| Formula | Space group | Case | Theory | Remark | Result | observed |
|---|---|---|---|---|---|---|
| Y2W3O12 | C2/c | - | r2SCAN0 | - | calculated E_g^dir 6.98 eV; ρ 5.50 g/cm3; energy above the convex hull of competing phases 49 meV atom⁻¹ | Y2W3O12 (Pbcn): density 4.4 g/cm³ |
| AlGaCs4Sb4 | Pnma, no. 62 | - | DFT-r2SCAN | - | ρ 4.23 g/cm3; energy above the convex hull of competing phases 6 meV atom⁻¹; cohesive energy (E_coh) 2.51 eV per atom | - |
| AcOF | F-43m, no. 216 | - | DFT-r2SCAN | - | magnetic moment 0.00 μB/atom | - |
| Re3MoCN | P3m1, no. 156 | - | r2SCAN, with independent particles | - | film k at 365 nm 2.94; film refractive index at 365 nm 4.24 | - |
| Ac3AsSe2 | Immm, no. 71 | - | DFT-r2SCAN | - | r2SCAN electron-phonon resistivity at 300 K in the lowest-resistivity direction 18.33 μΩ-cm; resistivity anisotropy ρ_max/ρ_min (r2SCAN) 1.12; phonon contribution to the resistivity at 77 K (Ziman formula, r2SCAN meta-GGA) 3.99 μΩ-cm; temperature coefficient of resistivity (TCR) due to electron-phonon scattering at 300 K, calculated with r2SCAN 0.346 % per K; τ_Drude(300 K) 11.2 fs; intraband plasma energy at the r2SCAN level 4.72 eV | - |
| Be2Li2S3 | R-3m, no. 166 | - | MPB, on r2SCAN with the gap of HSE06 | - | short-wavelength limit of anomalous group-velocity dispersion in a waveguide 689 nm | - |
| Ba2Sr2HgMn2O9 | P321 | - | r2SCAN+U | - | average volume per atom 14.5 Å3/atom | - |
| SrLiO | P4/nmm, no. 129 | (111) surface | DFT-r2SCAN | - | WF 1.95 eV | - |
| AlBP2 | I-42d, no. 122 | - | DFT-HSE06 | - | calculated E_g^dir 1.50 eV; ρ 2.66 g/cm3; energy above the convex hull of competing phases 176 meV atom⁻¹ | - |
| DyHS | P63/mmc | - | r2SCAN+rVV10 with independent particles and HSE06's gap, at 589 nm | 4f levels left out | birefringence Δn at 589 nm for a photon energy below the direct gap 0.104; n at 589 nm (for ħω < direct E_g) 2.78 | - |
| AgCu3O2 | R-3m | temperature: 600, bands: hse06, doping: 21 | Boltzmann transport with scattering in proportion to the density of states (r2SCAN's bands fitted to HSE06's, with spin-orbit coupling) | - | Seebeck coefficient α with DOS-proportional scattering at an n-type doping level of 10²¹ cm⁻³ and 600 K -47 uV/K; Seebeck coefficient at 600 K and a hole concentration of 10²¹ cm⁻³ with a scattering rate proportional to the density of states 49 uV/K | - |
| Be4CuO4F | P-3m1, no. 164 | temperature: 300, grain: 20, mass of: F, mass: 59.0 | Boltzmann equation in r2SCAN+U, with F's mass set to 59 | - | coherence fraction κ_C/κ_L at 300 K (r2SCAN+U, BTE, one element's mass changed) 0.15 %; ratio of four-phonon to total scattering for heat-transporting modes at T = 300 K in an r2SCAN+U BTE calculation with the mass of one atomic species altered 9.4 %; phonon MFP at 50% κ_L accumulation at 300 K from the r2SCAN+U BTE with the atomic mass of one element modified 61.7 nm; a-axis lattice thermal conductivity at 300 K (BTE, r2SCAN+U, atomic mass of one element modified) 133.02 W/mK; lattice thermal conductivity along the b axis at 300 K (BTE, r2SCAN+U) with the atomic mass of one element modified 133.02 W/mK; phonon thermal conductivity in the c direction at 300 K from the BTE with r2SCAN+U force constants and an artificial mass for one element 54.56 W/mK | - |